Compound & Symmetry & Case & Functional & Result \\
\hline
InPd$_{6}$Te & No. 123 & under uniaxial strain of +2% in the [110] direction, other dimensions fixed & DFT (r2SCAN) & mean distance to the closest neighbouring atom 2.841 angstrom; shortest Pd–X distance (X in the first shell) 2.841 angstrom; longest Pd–X distance (X = first-shell neighbor) 2.898 angstrom \\
Sn$_{2}$SeTe & - & free-standing 2D crystal & hybrid DFT (HSE06) & a 4.351 angstrom; b 4.568 angstrom; mean distance to the closest neighbouring atom 2.810 angstrom; height difference Δz between the highest and lowest atoms 9.332 angstrom; shortest Se–X distance (X in the first shell) 2.727 angstrom; longest Se–X distance (X = first-shell neighbor) 2.846 angstrom \\